First-principles data

When the gas-phase dissociative ionization e⁻ + CrO2Cl2 → CrO2Cl + Cl⁺ + 2 e⁻ is calculated with B2GP-PLYP-D3(BJ)//ωB97X-D3(BJ) (remark: not checked against measurements; the double hybrid and the other functionals disagree; spin-contaminated), the thermodynamic threshold energy at 0 K is 19.17 eV.